Calculated properties

## Dy(OH)₂Cl (P2₁/m, no. 11)
r2SCAN+rVV10 results
average second-order on-site IFC of Dy atoms: 228 N/m
average second-order on-site IFC of O atoms: 388 N/m
average second-order on-site IFC of H atoms: 276 N/m
average second-order on-site IFC of Cl atoms: 66 N/m

## RbYTe₂ (P6₃/mmc, no. 194), electron carriers
HSE06+SOC results
thermopower at 900 K for a doping level of 1e+18 cm⁻³: -674 μV/K
thermopower at 900 K for a doping level of 1e+19 cm⁻³: -476 μV/K
thermopower at 900 K for a doping level of 1e+20 cm⁻³: -281 μV/K
thermopower at 900 K for a doping level of 1e+21 cm⁻³: -115 μV/K

## Zr₅AlSn₃ (P6₃/mcm, no. 193)
PBEsol+SOC results
superconducting gap Δ: 0.065 meV
London penetration depth λ_L: 87 nm
coherence length ξ: 660 nm
phonon-enhanced Sommerfeld coefficient: 21 mJ/(K² mol of formula units)
N(E_F) for both spins: 0.68 per eV per atom
Drude plasma energy: 2.7 eV

## InTi₃Se₆ (R3̄, no. 148)
r2SCAN results
λ_ep: 0.35
proportion of the total e-ph coupling strength λ carried by the three lowest-lying branches: 7 %
superconducting T_c: 0.00 K
T_c (anisotropic): 0.15 K
phonon-enhanced Sommerfeld coefficient: 14 mJ/(K² mol of formula units)
N(E_F) for both spins: 0.43 per eV per atom

## Ca₃Sb₂ (P3̄m1, no. 164), temperature: 300 K
r2SCAN+rVV10 results
frequency at which the normalised accumulated lattice thermal conductivity reaches 50%: 35 cm⁻¹
frequency at which the normalised accumulated lattice thermal conductivity reaches 90%: 87 cm⁻¹

## SrCaGe2N4 (I-4)
r2SCAN results
elastic stiffness constant C11: 288 GPa
elastic stiffness constant C12: 75.6 GPa
elastic stiffness constant C13: 91.2 GPa
elastic stiffness constant C33: 119 GPa
elastic stiffness constant C44: 81.9 GPa
elastic stiffness constant C66: 35.5 GPa

## Ag₂BeSnS₄ (I4̄2m, no. 121), hole carriers
r2SCAN+SOC results
remark: The undoped crystal's own electrons and holes change the coefficient by 10 μV/K or more up to 10¹⁹ per cm³ at 900 K, and the second set's often at heavier doping and lower temperature too. Those values, of which some even have their sign reversed, hang on the gap, and on giving electrons and holes the same relaxation time. r2SCAN usually makes a gap too narrow. HSE06 gives these bands a gap of 1.45 eV
thermopower at 300 K for a doping level of 1e+18 cm⁻³: 599 μV/K
thermopower at 300 K for a doping level of 1e+19 cm⁻³: 403 μV/K
thermopower at 300 K for a doping level of 1e+20 cm⁻³: 221 μV/K
thermopower at 300 K for a doping level of 1e+21 cm⁻³: 88 μV/K

## SrLaO₂(O₂) (Cm, no. 8)
r2SCAN results
average second-order on-site IFC of Sr atoms: 121 N/m
average second-order on-site IFC of La atoms: 195 N/m
average second-order on-site IFC of O atoms: 175 N/m

## CaLu₂O₄ (Pnma, no. 62), temperature: 300 K
r2SCAN results
lattice thermal conductivity (κ_l) along [100]: 2.0 W/m·K
lattice thermal conductivity κ_l in the b direction: 5.1 W/m·K
κ_ph ∥ c: 2.0 W/m·K

## SiO₂ (Cc, no. 9)
r2SCAN results
electronic contribution to the dielectric constant: 2.14
ε_ionic: 1.66
optical refractive index: 1.46
Δn: 0.003
below-bandgap Fresnel reflectance: 0.035
optical polarizability: 2.97 Å³ per formula unit
expt.: refractive index 1.47 (tridymite, at 589 nm, average over directions), size of the birefringence 0.004 (tridymite (monoclinic), at 589 nm); SiO2 (amorphous): electronic permittivity 2.13 (293 K, square of refractive index)

## Ag₂Zn₂TeO₆ (C2/m, no. 12)
r2SCAN+SOC results
remark: The undoped crystal's own electrons and holes change the coefficient by 10 μV/K or more up to 10¹⁸ per cm³ at 900 K, and the second set's often at heavier doping and lower temperature too. Those values hang on the gap, and on giving electrons and holes the same relaxation time. r2SCAN usually makes a gap too narrow. HSE06 gives these bands a gap of 2.12 eV
electrical conductivity per relaxation time σ/τ of the undoped material in its most conductive direction at 600 K: 0.00017 ×10¹⁸ per Ω m s
electrical conductivity per relaxation time σ/τ of the undoped material in its most conductive direction at 900 K: 0.010 ×10¹⁸ per Ω m s
undoped σ/τ along the second-best conducting axis at 600 K: 0.00016 ×10¹⁸ per Ω m s
undoped σ/τ along the second-best conducting axis at 900 K: 0.010 ×10¹⁸ per Ω m s
undoped electrical conductivity over relaxation time along the third principal axis at 600 K: 0.00014 ×10¹⁸ per Ω m s
undoped electrical conductivity over relaxation time along the third principal axis at 900 K: 0.0088 ×10¹⁸ per Ω m s

## Sn₄As₃ (R3̄m, no. 166)
r2SCAN results
energy below which phonons contribute half of the electrical resistivity at 77 K: 10 meV